Computed values

* amorphous oxide with a metal composition of In:Ga:Zn = 1:3:6, O atom (of a hydroxyl; neighbours Zn at 2.02 Å (which has 4 O), Ga at 2.10 Å (5 O), Zn at 2.28 Å (3 O); H at 0.967 Å; 0.97 Å from the defect) at interstitial H (charge -1; as a hydroxyl; nearest metals Zn at 2.3 Å, Zn at 2.5 Å, Ga at 2.6 Å, Ga at 2.6 Å and Zn at 2.7 Å): HSE06 on r²SCAN geometries (remark: such values missed their lab check; a learned potential made the glass; it may ionize in a larger cell; metals trap two of the electrons, and in HSE06 such forms are almost never as stable as charge +1) ¹⁷O quadrupole coupling constant (C_Q) -6.33 MHz, quadrupolar asymmetry parameter η$_Q$ 0.16
* monoclinic hafnia [P2$_1$/c, monoclinic], Br$_\text{O}$ center, charge 0, spin 1/2, on the O site with 3 Hf at a mean 2.08 Å, about C1 symmetry, nucleus: Hf with 7 O at 2.05 to 2.24 Å, 3.47 Å from the atom with the most spin: PBEsol on HSE06 geometries spin-up minus spin-down electron count in the atom's Voronoi cell 0.015 electrons
* clean alpha-Al$_2$O$_3$ (1$\bar{1}$02), ordered monolayer of the amine C6H7N (R-NH2 → RNH2*, R = phenyl), grafting density 2.74 molecules/nm², 2 per simulation cell: r²SCAN+rVV10 on rev-vdW-DF2 geometries (remark: this kind of calculation missed its lab check; such changes were mostly too negative) coating-induced vacuum level shift without band bending -1.53 eV
* bare Ir(111), loss peak (mostly the C-H stretch of CH3 bonded to O) in the infrared difference spectrum (after less before, reacting groups only, field normal to the surface, 20 cm-1 line width) of the step OMe* + H* → MeOH (earlier: MeOH dissociates at a bond to H), 1.0 nm² cell: r²SCAN+rVV10 (remark: such values missed their lab check in r2SCAN+rVV10; the product may have lower forms) harmonic normal-mode frequency 3031 cm^-1
* titanium disilicide [Cmcm, orthorhombic], Cl bound to the Ti vacancy, Cl neighboring 8 Si, incl. Ti vacancy formation, μ_Cl from HCl with H$_2$ as product, μ_Ti from pure Ti: r²SCAN+rVV10 on rescaled r²SCAN geometries (remark: not checked against measurements) solution energy without ZPE correction 6.85 eV, E$_{sol}$ incl. r2SCAN ZPE 6.84 eV
* P substituted for one Ti atom 4.2 Å below the TiN(100) surface: r²SCAN+rVV10 on rescaled rev-vdW-DF2 geometries (remark: the same calculation in rev-vdW-DF2 missed its lab check on pure metals) E$_{subst}$ for P replacing Ti, with μ(P) = E(PH$_3$, gas) − (3/2)E(H$_2$, gas) and μ(Ti) = E(solid Ti) per atom 6.27 eV
* ordered Ga$_{0.875}$Al$_{0.125}$As [F$\bar{4}$3m, cubic], Na$_\text{Ga}$ center, ordered alloy, 24g Wyckoff site, 4-fold As coordination, average bond length 2.46 Å: HSE06 (remark: a lower state may be missing; spin-orbit coupling matters here, and is left out; may be too deep) trap level E$_t$ − E$_v$ (0/-1) 0.32 eV, trap depth E$_c$ − E$_t$ (0/-1) 1.17 eV
* Ru(0001), with a quarter layer of O in hcp hollows (2×2), band of the up-and-down vibration of H bonded to three Ru (one mode per cell) at the reacting site after the step Pt(MeCp)Me3 → C9H15Pt* + H* (Pt(MeCp)Me3 dissociates at a C-H bond of the ring's methyl), 1.0 nm² cell: rev-vdW-DF2 (remark: not checked against measurements; the product may have lower forms) I$_{IR}$ per cell (E ⊥ surface) 0.1 km/mol